DFT results

| compound | case | theory | remark | net Rh loading per cycle at T = 300 °C [atoms/nm²] | net Rh loading per cycle at T = 400 °C [atoms/nm²] |
|---|---|---|---|---|---|
| Rh growth on Rh(111) by thermal ALD, half-cycle A: Rh(acac)(CO)₂, half-cycle B: Al(CH₃)₃ | doses: 10 Pa for 2 s then 100 Pa for 10 s, with 5 s purges, acac: acetylacetonate | a mean-field microkinetic model on r2SCAN+rVV10//rev-vdW-DF2 (worse than guessing on published processes) | this model missed its lab check; the model has no sink for the precursor's carbon, so any that stays limits growth; saturation is unsure, as dense layers rebuild the surface; the slab's lower magnetic state isn't used; unlimited, CVD-like growth from an endless supply of gas, off the film's composition, with solid C favoured; the co-reactant alone keeps depositing its own metal | 0.42 | 14 |